Calculated properties

With r2SCAN meta-GGA, we obtain for K2GeSnBi2 (space group No. 156) a shear modulus (Hill average) of 14.21 GPa, a Young's modulus (Hill average) of 35.41 GPa, an elastic constant C11 of 47.97 GPa, an elastic constant C12 of 16.37 GPa, an elastic constant C13 of 12.76 GPa and an elastic constant C33 of 33.64 GPa. With MACE-MPA-0 (machine-learned potential), we obtain for MgY2SiN4 (space group No. 121) a shear modulus (Hill average) of 37.62 GPa, a Young's modulus (Hill average) of 102.0 GPa, an elastic constant C11 of 175.6 GPa, an elastic constant C12 of 92.39 GPa, an elastic constant C13 of 104.0 GPa and an elastic constant C33 of 124.1 GPa. With MACE-MPA-0 (machine-learned potential), we obtain for WMo2Mn (space group No. 216) a shear modulus (Hill average) of 103.2 GPa, a Young's modulus (Hill average) of 272.1 GPa, an elastic constant C11 of 381.4 GPa, an elastic constant C12 of 183.7 GPa, an elastic constant C44 of 106.2 GPa and a Poisson's ratio (Hill average) of 0.318. With PET-OMat-S (machine-learned potential), we obtain for B4P2AsSb (space group No. 160) a shear modulus (Hill average) of 112.1 GPa, a Young's modulus (Hill average) of 260.7 GPa, an elastic constant C11 of 282.3 GPa, an elastic constant C12 of 55.28 GPa, an elastic constant C13 of 43.22 GPa and an elastic constant C33 of 314.2 GPa. Calculations on MgBe2Zn2Te5 (space group No. 160) with PET-OMAD-S (machine-learned potential) yield a shear modulus (Hill average) of 23.08 GPa, a Young's modulus (Hill average) of 59.74 GPa, an elastic constant C11 of 82.45 GPa, an elastic constant C12 of 30.23 GPa, an elastic constant C13 of 27.63 GPa and an elastic constant C33 of 100.7 GPa. With PET-OMAD-S (machine-learned potential), we obtain for MgAuSb (space group F-43m) a shear modulus (Hill average) of 22.73 GPa, a Young's modulus (Hill average) of 61.56 GPa, an elastic constant C11 of 91.29 GPa, an elastic constant C12 of 59.91 GPa, an elastic constant C44 of 29.14 GPa and a highest zone-centre vibration of the computed cell of 209.1 cm⁻¹. With PET-OMat-S (machine-learned potential), we obtain for Sr4Zn2SbAsBi2 (space group No. 8) a shear modulus (Hill average) of 20.92 GPa, a Young's modulus (Hill average) of 51.22 GPa, a highest zone-centre vibration of the computed cell of 206.5 cm⁻¹, a Poisson's ratio (Hill average) of 0.224, a longitudinal speed of sound in a polycrystal of 3.272 km/s and a transverse speed of sound in a polycrystal of 1.951 km/s. With PET-OMat-S (machine-learned potential), we obtain for LiCu2VSeS3 (space group No. 8) a shear modulus (Hill average) of 13.89 GPa, a Young's modulus (Hill average) of 35.37 GPa, a highest zone-centre vibration of the computed cell of 461.0 cm⁻¹, an energy of mixing from LiCu2VSe4 and LiCu2VS4 in the P-42m structure of -2.723 meV/atom, a Poisson's ratio (Hill average) of 0.273 and a longitudinal speed of sound in a polycrystal of 3.630 km/s. With MACE-MPA-0 (machine-learned potential), we obtain for MgTaRu2 (space group No. 123) a shear modulus (Hill average) of 84.35 GPa, a Young's modulus (Hill average) of 218.3 GPa, an elastic constant C11 of 384.1 GPa, an elastic constant C12 of 138.7 GPa, an elastic constant C13 of 85.58 GPa and an elastic constant C33 of 253.0 GPa. Calculations on Mo3WIr2Ni2 (space group No. 42) with MACE-MPA-0 (machine-learned potential) yield a shear modulus (Hill average) of 119.4 GPa, a Young's modulus (Hill average) of 314.1 GPa, a highest zone-centre vibration of the computed cell of 192.5 cm⁻¹, an energy of mixing from Mo2IrNi and W2IrNi in the Pmmm structure of -0.178 meV/atom, a Poisson's ratio (Hill average) of 0.315 and a longitudinal speed of sound in a polycrystal of 5.556 km/s. Calculations on InGa3AlAs5 (space group No. 160) with PET-OMAD-S (machine-learned potential) yield a shear modulus (Hill average) of 32.70 GPa, a Young's modulus (Hill average) of 83.29 GPa, an elastic constant C11 of 110.3 GPa, an elastic constant C12 of 38.85 GPa, an elastic constant C13 of 32.55 GPa and an elastic constant C33 of 123.0 GPa. With PET-OMat-S (machine-learned potential), we obtain for Ga3BP3Sb (space group No. 38) a shear modulus (Hill average) of 47.66 GPa, a Young's modulus (Hill average) of 118.2 GPa, a Poisson's ratio (Hill average) of 0.240, a Vickers hardness (empirical estimate) of 7.196 GPa, a longitudinal speed of sound in a polycrystal of 5.595 km/s and a transverse speed of sound in a polycrystal of 3.272 km/s. Calculations on MgHg2Zn2Te5 (space group No. 44) with PET-OMAD-S (machine-learned potential) yield a shear modulus (Hill average) of 14.74 GPa, a Young's modulus (Hill average) of 39.61 GPa, a Poisson's ratio (Hill average) of 0.344, a longitudinal speed of sound in a polycrystal of 3.140 km/s, a transverse speed of sound in a polycrystal of 1.533 km/s and an elastic Debye temperature of 162.2 K. Calculations on In5As3Sb2 (space group No. 119) with PET-OMAD-S+D3(BJ) (machine-learned potential) yield a shear modulus (Hill average) of 21.75 GPa, a Young's modulus (Hill average) of 57.40 GPa, an elastic constant C11 of 86.33 GPa, an elastic constant C12 of 27.94 GPa, an elastic constant C13 of 45.09 GPa and an elastic constant C33 of 68.76 GPa. Calculations on Sc3AgIn2 (space group P4/mmm) with PET-OMat-S (machine-learned potential) yield a shear modulus (Hill average) of 35.12 GPa, a Young's modulus (Hill average) of 90.11 GPa, an elastic constant C11 of 96.61 GPa, an elastic constant C12 of 51.42 GPa, an elastic constant C13 of 58.96 GPa and an elastic constant C33 of 91.29 GPa. With PET-MAD-S 1.6 (machine-learned potential), we obtain for NbWMoSi6 (space group No. 42) a shear modulus (Hill average) of 158.5 GPa, a Young's modulus (Hill average) of 367.8 GPa, a Poisson's ratio (Hill average) of 0.160, a longitudinal speed of sound in a polycrystal of 7.324 km/s, a transverse speed of sound in a polycrystal of 4.659 km/s and an elastic Debye temperature of 637.8 K. With MACE-MPA-0 (machine-learned potential), we obtain for CuGaAl (space group P4/nmm) a shear modulus (Hill average) of 36.44 GPa, a Young's modulus (Hill average) of 95.77 GPa, an energy relative to the F-43m structure of -1.57 meV/atom, a Poisson's ratio (Hill average) of 0.314, a longitudinal speed of sound in a polycrystal of 4.984 km/s and a transverse speed of sound in a polycrystal of 2.594 km/s. With PET-MAD-S 1.6 (machine-learned potential), we obtain for Ag2HgSnSe4 (space group I-42m) a shear modulus (Hill average) of 10.19 GPa, a Young's modulus (Hill average) of 28.50 GPa, an elastic constant C11 of 53.55 GPa, an elastic constant C12 of 43.16 GPa, an elastic constant C13 of 43.58 GPa and an elastic constant C33 of 53.87 GPa. Calculations on Cd2Hg4Se3S3 (space group No. 1) with MACE-MPA-0+D3(BJ) (machine-learned potential) yield a shear modulus (Hill average) of 11.44 GPa, a Young's modulus (Hill average) of 31.88 GPa, a highest zone-centre vibration of the computed cell of 266.7 cm⁻¹, an energy of mixing from CdHg2S3 and CdHg2Se3 in the Cmc21 structure of -3.716 meV/atom, a Poisson's ratio (Hill average) of 0.393 and a longitudinal speed of sound in a polycrystal of 3.084 km/s. With BEEF-vdW, we obtain for sodium zinc antimonide (space group No. 216) a shear modulus (Hill average) of 10.79 GPa, a Young's modulus (Hill average) of 28.99 GPa, an elastic constant C11 of 53.06 GPa, an elastic constant C12 of 19.90 GPa, an elastic constant C44 of 8.03 GPa and a Poisson's ratio (Hill average) of 0.344. With PET-MAD-S 1.6 (machine-learned potential), we obtain for ZrSi2CGe2 (space group No. 44) a shear modulus (Hill average) of 34.33 GPa, a Young's modulus (Hill average) of 92.03 GPa, a Poisson's ratio (Hill average) of 0.341, a longitudinal speed of sound in a polycrystal of 5.627 km/s, a transverse speed of sound in a polycrystal of 2.767 km/s and an elastic Debye temperature of 347.9 K. With MACE-MPA-0+D3(BJ) (machine-learned potential), we obtain for CdHgZn2TeSe3 (space group No. 8) a shear modulus (Hill average) of 14.67 GPa, a Young's modulus (Hill average) of 40.10 GPa, a highest zone-centre vibration of the computed cell of 194.6 cm⁻¹, an energy of mixing from CdHgZn2Se4 and CdHgZn2Te4 in the P-42m structure of 15.97 meV/atom, a Poisson's ratio (Hill average) of 0.367 and a longitudinal speed of sound in a polycrystal of 3.368 km/s. Calculations on BaAs (space group No. 187) with GGA-PBEsol yield a shear modulus (Hill average) of 16.73 GPa, a Young's modulus (Hill average) of 43.32 GPa, an elastic constant C11 of 66.98 GPa, an elastic constant C12 of 40.47 GPa and an elastic constant C13 of 15.01 GPa. With rVV10, we obtain for In2IBr (space group No. 2) a shear modulus (Hill average) of 4.16 GPa, a Young's modulus (Hill average) of 11.31 GPa and a Poisson's ratio (Hill average) of 0.358. Calculations on HfTiS4 (space group No. 74) with GGA-PBEsol yield a shear modulus (Hill average) of 31.71 GPa, a Young's modulus (Hill average) of 78.30 GPa, a highest zone-centre vibration of the computed cell of 347.2 cm⁻¹, a Poisson's ratio (Hill average) of 0.234, a longitudinal speed of sound in a polycrystal of 4.350 km/s and a transverse speed of sound in a polycrystal of 2.562 km/s. Calculations on BaMgZnSe3 (space group No. 63) with PET-OMat-S (machine-learned potential) yield a shear modulus (Hill average) of 16.46 GPa, a Young's modulus (Hill average) of 42.97 GPa, a highest zone-centre vibration of the computed cell of 249.1 cm⁻¹, a Poisson's ratio (Hill average) of 0.305, a longitudinal speed of sound in a polycrystal of 3.445 km/s and a transverse speed of sound in a polycrystal of 1.823 km/s. With PET-OMAD-S (machine-learned potential), we obtain for SrLa2Hg3 (space group P4/mmm) a shear modulus (Hill average) of 15.49 GPa, a Young's modulus (Hill average) of 41.87 GPa, an elastic constant C11 of 55.89 GPa, an elastic constant C12 of 42.18 GPa, an elastic constant C13 of 41.53 GPa and an elastic constant C33 of 61.78 GPa. With PET-OMat-S (machine-learned potential), we obtain for Hg5Zn2Se7 (space group No. 119) a shear modulus (Hill average) of 16.76 GPa, a Young's modulus (Hill average) of 44.66 GPa, an elastic constant C11 of 70.22 GPa, an elastic constant C12 of 22.61 GPa, an elastic constant C13 of 38.94 GPa and an elastic constant C33 of 58.25 GPa. With GGA-PBEsol, we obtain for InGa4As4Sb (space group No. 44) a shear modulus (Hill average) of 35.43 GPa, a Young's modulus (Hill average) of 89.18 GPa, a Poisson's ratio (Hill average) of 0.259, a Vickers hardness (empirical estimate) of 5.350 GPa, a longitudinal speed of sound in a polycrystal of 4.471 km/s and a transverse speed of sound in a polycrystal of 2.552 km/s. Calculations on SrCaAgBi (space group No. 216) with r2SCAN meta-GGA yield a shear modulus (Hill average) of 21.58 GPa, a Young's modulus (Hill average) of 54.25 GPa, an elastic constant C11 of 74.92 GPa, an elastic constant C12 of 18.36 GPa, an elastic constant C44 of 17.99 GPa and a Poisson's ratio (Hill average) of 0.257. With GGA-PBEsol, we obtain for MgMn3SeTe3 (space group No. 5) a shear modulus (Hill average) of 10.61 GPa, a Young's modulus (Hill average) of 29.27 GPa, a highest zone-centre vibration of the computed cell of 270.1 cm⁻¹, a largest spin moment on one atom of 4.147 μB, a Poisson's ratio (Hill average) of 0.379 and a longitudinal speed of sound in a polycrystal of 3.374 km/s. Calculations on MgCdSi2Sb2As2 (space group No. 5) with GGA-PBEsol yield a shear modulus (Hill average) of 24.53 GPa, a Young's modulus (Hill average) of 63.99 GPa, a highest zone-centre vibration of the computed cell of 358.2 cm⁻¹, an energy of mixing from MgCdSi2As4 and MgCdSi2Sb4 in the I-4 structure of 21.71 meV/atom, a Poisson's ratio (Hill average) of 0.304 and a longitudinal speed of sound in a polycrystal of 4.354 km/s.